Computed values

compound & system & functional & minimum H-Al distance from the solute [angstrom] & Bader charge of the H solute [e] & Voronoi atomic volume of segregated H [Å³] \\
\hline
interstitial H at the (211) twin boundary in θ-CuAl2 & preferred segregation site, areal solute density 1/0.74 nm⁻² & DFT-r2SCAN & 1.78 & -1.01 & 12.0 \\